Computed values

With r²SCAN ΔSCF, we obtain for a Hf atom (bonded to 3 O at 1.92 to 2.04 Å and 1 N at 1.95 Å; bonded to the added N; 3.0 Å into the monoclinic HfO2(010) from the electrode's outer plane) at N on O's site (2.1 Å into the monoclinic HfO2(010) from the electrode's outer plane) in a stack of MIM structure with a monoclinic HfO2(010) dielectric and TiN(001) electrodes (remark: atoms' shifts narrowly missed their lab check; one small model of the interface; the stack has a lower, rebuilt form; includes a wider rearrangement of the stack; atoms move off their sites; a final state screened by an electron from the metal, up to 1 eV under the poorly screened one; the oxide's binding energies are probably too high) a difference of the Hf 4f binding energy from that of gaseous HfF4 (the solid's counted from the Fermi level, and the gas's from the vacuum level) of -8.91 eV.